Simulation summary

InAl4N2P3 (R3m), -1% biaxial strain in the (0001) plane by HSE06 => calculated minimum direct band gap 0.564 eV, strain energy 2.395 meV per atom, mean in-plane normal stress in the tension-positive convention -2.265 GPa